gas-phase dissociative ionization e⁻ + GeCl3(NHtBu) → GeCl2(NHtBu) + Cl⁺ + 2 e⁻; r2SCAN-D4//ωB97X-D3(BJ) (remark: not checked against measurements); thermochemical threshold energy at 0 K 16.73 eV
gaseous (3-aminopropyl)triethoxysilane (APTES), C atom (bonded to 2 H, C and Si), isolated molecule; r2SCAN+rVV10; shortest bond length C-H 1.09 Å; longest bond length C-H 1.10 Å; bond length C-C 1.53 Å; bond length C-Si 1.86 Å
gas-phase reaction Ge(NCO)4 → Ge(NCO)3 + NCO; a collision-limit estimate on CCSD(T)//PBE0-D3(BJ) (remark: not checked against measurements); log10 of an upper bound on the high-pressure rate constant in s⁻¹ (200 °C) -25.6; log10 of an upper bound on the high-pressure rate constant in s⁻¹ (300 °C) -17.7; log10 of an upper bound on the high-pressure rate constant in s⁻¹ (400 °C) -12.1
polar orthorhombic (Pca21) ZrO2 with Sc on 12.5% of the cation sites and F on 6.25% of the anion sites, stress-free, one quasi-random Zr28Sc4O60F4 cell; DFT-PBEsol (remark: not checked against measurements); mean optical permittivity 5.30
loss of one H atom from adsorbed SiH2CH3 to the Ni/Si-terminated NiSi(111) surface, leaving SiHCH3* and H*; rev-vdW-DF2 (remark: not checked against measurements); reaction energy (each species adsorbed separately) -0.46 eV
monoclinic ZrO2, aluminum substituting for zirconium, charge -1, no free-carrier scattering, 1e20 defects/cm³; HSE06 (partly with r2SCAN force constants) + T-matrix and Boltzmann transport (remark: the same calculation in r2SCAN missed its lab check on dopants that give free carriers; the defect's scattering is probably a little low; the host's anharmonic force constants fit less well than usual); mean phonon-defect scattering rate from the force-constant change alone (1.5 THz) 2.4 ns⁻¹; mean phonon-defect scattering rate from the force-constant change alone (2 THz) 11 ns⁻¹; mean phonon-defect scattering rate from the force-constant change alone (3 THz) 150 ns⁻¹; mean phonon-defect scattering rate from the force-constant change alone (4 THz) 110 ns⁻¹; mean phonon-defect scattering rate from the force-constant change alone (6 THz) 97 ns⁻¹; mean phonon-defect scattering rate from the force-constant change alone (8 THz) 130 ns⁻¹
indium zinc oxide (amorphous, 1 In per 3 Zn), Zn atom (bonded to 4 O; 3.90 Å from the defect) at an O vacancy (charge 0; the missing O was bonded to 1 In and 3 Zn; nearest metals Zn at 1.8 Å, Zn at 1.8 Å, Zn at 1.8 Å, In at 2.2 Å and Zn at 3.1 Å); DFT-r2SCAN (remark: such values missed their lab check; a learned potential made the glass; includes a lasting rearrangement of the glass); quadrupole coupling C_Q of ⁶⁷Zn -19.2 MHz; field-gradient asymmetry η 0.23
lone Co adatom on a double pseudomorphic Cu layer supported on Co(0001); transition-state theory on r2SCAN+rVV10 with RPBE's prefactor (remark: not checked against measurements; the added element's arrangement is assumed; only a scale, as the barrier is under 3 kT); rate per path of hopping in the easiest direction (25 °C) 9.8e+11 s⁻¹; rate per path of hopping in the easiest direction (100 °C) 1.1e+12 s⁻¹; rate per path of hopping in the easiest direction (250 °C) 1.3e+12 s⁻¹; rate per path of hopping in the easiest direction (400 °C) 1.4e+12 s⁻¹